Formula, Space group, Case, Functional, Remark, Result
MgB4O7, Cmcm, -, DFT-r2SCAN, -, "rms displacement at 298 K (Mg, a) 0.067 Å; rms displacement at 298 K (Mg, b) 0.069 Å; rms displacement at 298 K (Mg, c) 0.064 Å; rms displacement at 298 K (B, a) 0.058 Å; rms displacement at 298 K (B, b) 0.058 Å; rms displacement at 298 K (B, c) 0.057 Å"
MgNiO3, R-3, absolute temperature 600 K, r²SCAN+U, -, median free path (heat carriers) 25 nm; median speed (heat carriers) 4.4 km/s; median lifetime (heat carriers) 4.6 ps
Ni3(O2)4, R-3, -, r²SCAN+U, -, percent change of axes for 1 percent of volume (a) 0.30; percent change of axes for 1 percent of volume (c) 0.40
FeGe4P4, P1, -, DFT-r2SCAN, -, refractive indices for light polarised (at θ = 44° from z and φ = −34° from x) 3.952; refractive indices for light polarised (at θ = 79° from z and φ = 68° from x) 4.045; refractive indices for light polarised (at θ = 48° from z and φ = 167° from x) 4.188
Sr4MgRe2O12, R-3m, -, DFT-r2SCAN, has imaginary modes, electronic permittivity 4.52; refractive index 2.13; birefringence 0.009; reflectance below the gap 0.130; electronic polarisability 30.5 Å³ per formula unit; highest polar longitudinal frequency 869 cm-1
Na3Y(CO3)3, Ama2, -, DFT-r2SCAN, -, highest polar longitudinal frequency 1614 cm-1
GaF3, Cmcm, absolute temperature 300 K, DFT-r2SCAN, -, lattice thermal conductivity 5.6 W/(m K); isotopically pure lattice thermal conductivity 5.6 W/(m K); lattice thermal conductivity in 100 nm grains 4.3 W/(m K); lattice thermal diffusivity 2.3 mm²/s; isochoric heat capacity 2.49 MJ/(m³ K); heat capacity weighted anharmonic linewidth percent of frequency 2.2
Ba2RuF8, C2/m, -, DFT-r2SCAN, has imaginary modes, most imaginary phonon frequency -13 cm-1; highest phonon frequency 680 cm-1; highest longitudinal phonon frequency at gamma 680 cm-1